Simulation summary

According to B2GP-PLYP-D3(BJ)//ωB97X-D3(BJ), the gas-phase dissociative electron attachment e⁻ + SnCl(OMe) → SnCl + OCH3⁻ (remark: not checked against measurements) has an E$_{th}$ (thermochemical, 0 K) of 2.00 eV.
According to hybrid DFT (HSE06), N on O's site in amorphous Ga-Zn oxide (Ga:Zn = 1:5) (at an O site originally bonded to Zn at 1.88 Å, Zn at 1.90 Å, Ga at 1.98 Å) (remark: a learned potential made the glass; not checked against measurements, and a related check on crystals missed; one site in one model; includes a lasting rearrangement of the glass) has a transition level (+/−) above E$_{v}$ of 1.96 eV.
According to r²SCAN+rVV10, a t-ZrO$_{2}$ (112) slab in vacuum (P42/nmc, 8 cation layers) (indexed on a 3.6 × 3.6 × 5.2 Å cell, with 1 × (O replaced by NH) on each face per 37 Å² cell) (remark: not checked against measurements; it may have no barrier to the lower form; only metastable) has a ⟨d$_{M}$–NH⟩ for surface μ_2-NH of 2.17 Å, a Bader group charge averaged over surface NH species with 2-fold cation coordination of -1.17 e, a mean cation–O bond length for 3-coordinate O at the surface of 2.17 Å and an average Bader charge of 3-fold coordinated surface O of -1.31 e.
According to scalar-relativistic Hartree-Fock, an isolated pair of neutral N and Ar atoms (lowest electronic state found, relative to the separate atoms) (remark: not checked against measurements) has an interaction energy ΔE$_{int}$ at 0.35 Å of 864.8 eV, an interaction energy ΔE$_{int}$ at 0.4 Å of 624.2 eV, an interaction energy ΔE$_{int}$ at 0.45 Å of 467.8 eV, an interaction energy ΔE$_{int}$ at 0.5 Å of 361.6 eV, an interaction energy ΔE$_{int}$ at 0.6 Å of 223.6 eV and an interaction energy ΔE$_{int}$ at 0.7 Å of 132.8 eV.
According to RPBE ΔSCF on r²SCAN+rVV10 geometries, an S atom (in SH; bonded to H, and to Si and Co of the surface) of reacted H2S (split into SH (on Co and Si) and H (on Co)) on adsorbate-free (111) surface of CoSi$_{2}$ with Si/Co/Si as its top three atomic layers (coverage 0.91 per nm²) (remark: not checked against measurements; other products may be lower) has a S 2p3/2 binding energy shift relative to S bonded to 2 H in gas-phase H$_{2}$S, with the work function of the adsorbate-free surface added of -2.55 eV.
At the HSE06 + Boltzmann transport with a constant mean free path level, CaIn [#221] (r2SCAN structure) (remark: not checked against measurements; the lattice has imaginary phonons at 295 K in one or more functionals) shows an orbital magnetoresistance with the field perpendicular to the current (three-axis average, field × mean free path = 100 T nm) of 1.3 %, an orbital magnetoresistance with the field perpendicular to the current (three-axis average, field × mean free path = 1000 T nm) of 27 %, a longitudinal orbital magnetoresistance Δρ/ρ at Bℓ = 100 T nm, averaged over three axes of 0.11 % and a longitudinal orbital magnetoresistance Δρ/ρ at Bℓ = 1000 T nm, averaged over three axes of 1.9 %.
At the r²SCAN+rVV10//rev-vdW-DF2 level, the reaction Ru(CH3NC(CH3)NCH2)(Me-amd)* → Ru(Me-amd)* + CH3NC(CH3)NCH2* on Al-terminated RuAl(100) (Me-amd: N,N'-dimethylacetamidinate) (remark: this method puts whole depositions too far uphill) shows a reaction energy E$_{rxn}$, non-interacting separate adsorbates of 0.64 eV.
According to DFT (r2SCAN), an In atom (bonded to 5 O; to 6 O without the defect; 3.18 Å from the defect) at an O vacancy holding two H (charge 0; as two H on metals; the missing O was bonded to 4 In; nearest metals In at 2.1 Å, In at 2.4 Å, In at 2.7 Å, In at 2.8 Å and In at 3.5 Å) in amorphous In$_{2}$O$_{3}$ (remark: such values missed their lab check, which had only other elements; a learned potential made the glass; includes a lasting rearrangement of the glass) has a ¹¹⁵In nuclear quadrupole coupling constant (C_Q) of 179 MHz and an electric-field-gradient (EFG) asymmetry η of 0.33.